{"formula": "porous organosilica glass (SiCOH) with Me/Si = 2/3 (simulation cell: Si27C18O45H54)", "case": "reaction Si-CH3 + H2 → Si-H + CH4 of one molecule with one Si-CH3 bond, one bond selected for low ETS, r = 1.84 Å, θ(Si–C–X) = 109°/111°/112°, nearest neighbors of attacked Si: 3 O and 1 C, of leaving C: 3 H and 1 Si", "xc": "rev-vdW-DF2 on r²SCAN+rVV10 geometries", "remark": "barely checked against measurements; the glass is a bond-switching model; other bonds change too; probably about 0.2 eV too low, to judge by coupled cluster on molecules", "transition-state energy relative to the gas-phase molecule and pristine glass [eV]": 2.87, "energy barrier relative to the most stable pre-reaction complex at the bond [eV]": 2.95}
{"formula": "amorphous 4:1:1 indium-gallium-zinc oxide", "case": "In atom (bonded to 6 O; 3.77 Å from the defect) (the lower in coupling of 2 such) at an O vacancy (charge +2; the missing O was bonded to 2 In, 1 Ga and 1 Zn; nearest metals Ga at 2.3 Å, In at 2.3 Å, In at 2.5 Å, Zn at 2.7 Å and In at 3.6 Å)", "xc": "r²SCAN", "remark": "such values missed their lab check, which had only other elements; a learned potential made the glass; includes a lasting rearrangement of the glass", "nuclear quadrupole interaction constant C_Q(¹¹⁵In) [MHz]": -115, "electric field gradient asymmetry parameter": 0.86}
{"formula": "Nb-doped 2H-MoS2 (P63/mmc, 12.5% of Mo sites substituted, 2.3×10²¹ cm⁻³)", "case": "layered crystal in bulk form, neutral dopant superlattice, r2SCAN+rVV10 cell parameters of the undoped host, SOC excluded", "xc": "TASK on r²SCAN+rVV10 geometries", "remark": "the same calculation in HSE06 missed its lab check; the band is ill-defined at some k-points", "optical effective mass of the valence-band holes [mₑ]": 0.900, "unscreened plasma frequency [eV]": 1.88}
{"formula": "gaseous CrI2", "case": "name: chromium diiodide", "xc": "CCSD(T)//ωB97X-D3(BJ)", "remark": "not checked against measurements; probably a little low, as the bonds to iodine come out too short", "electron affinity at the fixed neutral geometry [eV]": 2.62, "negative-ion vertical detachment energy [eV]": 3.04}
{"formula": "the gas-phase ion-pair formation e⁻ + Ru(acac)(CO) → Ru(acac)⁻ + CO⁺ + e⁻", "case": "acac: acetylacetonato", "xc": "r²SCAN-D4//ωB97X-D3(BJ)", "remark": "not checked against measurements", "thermochemical reaction threshold ΔE(0 K) [eV]": 15.93}
{"formula": "(0001) surface of β-Si3N4 covered by 6.0 NH2 and 6.0 NH per nm²", "case": "reaction N-H* + SiH(NMe2)3 → N-Si(NMe2)3* + H2 (first ligand exchange), 1.50 nm² surface cell", "xc": "transition-state theory on rev-vdW-DF2//r²SCAN+rVV10", "remark": "r2SCAN+rVV10 missed its lab check on barriers", "log10(k/s⁻¹) from the adsorbed state at 100 °C": -12.5, "log10(k/s⁻¹) from the adsorbed state at 200 °C": -7.2, "log10(k/s⁻¹) from the adsorbed state at 300 °C": -3.8, "log10(k/s⁻¹) from the adsorbed state at 400 °C": -1.4}
{"formula": "gallium mononitride (GaN)", "sg": "No. 186", "case": "hexagonal wurtzite, hydrostatic pressure held at 4 GPa, stretched along [2-1-10], other stresses kept at their hydrostatic values, stress and strain zeroed after pressurization", "xc": "r²SCAN", "remark": "on a coarse k-mesh that may miss the band edges", "band gap at the r2SCAN maximum stress [eV]": 1.28}
{"formula": "one hydrogen atom introduced into the amorphous Ni50Zr50 structure", "case": "single cell, lowest-energy site, Zr neighbors at 2.05, 2.08, 2.10 and 2.19 Å", "xc": "r²SCAN", "remark": "a learned potential made the glass", "ω_min of the three H vibrational modes in the frozen-host approximation [cm^-1]": 936, "middle of the three H normal-mode frequencies in a rigid host [cm^-1]": 1139, "H vib. freq. (highest of 3, fixed host) [cm^-1]": 1214}
{"formula": "bare W(100) slab", "case": "one impact of a neutral 8 eV He atom, incident along the normal, on a line that passes 0.35 Å from W 1.5 Å below the top and 1.87 Å from W 3.1 Å below the top, slab at 0 K, depths below the host's highest atom, negative above it", "xc": "r²SCAN molecular dynamics", "remark": "one trajectory, not a mean", "slab kinetic energy at 22.7 fs [eV]": 0.33, "slab kinetic energy at 28.2 fs [eV]": 0.58, "slab kinetic energy at 32.8 fs [eV]": 0.73, "slab kinetic energy at 36.6 fs [eV]": 0.71, "slab kinetic energy at 43.8 fs [eV]": 0.60, "slab kinetic energy at 47.3 fs [eV]": 0.54}
{"formula": "amorphous Ga-Zn mixed oxide with a molar Ga-to-Zn ratio of 1:2", "case": "Ga atom (bonded to 4 O; 2.46 Å from the defect) at interstitial H (charge +1; as a hydroxyl; nearest metals Zn at 2.3 Å, Zn at 2.4 Å, Ga at 2.5 Å, Zn at 2.5 Å and Zn at 2.6 Å)", "xc": "HSE06 on r²SCAN geometries", "remark": "such values missed their lab check; a learned potential made the glass", "⁷¹Ga QCC (C_Q) [MHz]": -11.6}
{"formula": "one K atom on free-standing pristine monolayer 1H-TaS2", "xc": "r²SCAN+rVV10 on rev-vdW-DF2 geometries", "remark": "not checked against measurements; noisy, as this method makes the sheet falsely magnetic", "penetration barrier through the sheet from the landing site [eV]": 8.51}
{"formula": "the gas-phase reaction Si3H8 + H2O → SiH2(SiH3)(OH) + SiH4", "xc": "PBE0-D3(BJ)", "transition-state imaginary wavenumber (magnitude) [cm^-1]": 429, "d(O-H) of the breaking bond in the transition state [Å]": 1.051, "interatomic distance of the breaking silicon-silicon bond in the transition structure [Å]": 2.855, "transition-state Si-H bond length (bond being formed) [Å]": 2.113, "transition-state Si-O bond length (bond being formed) [Å]": 1.852}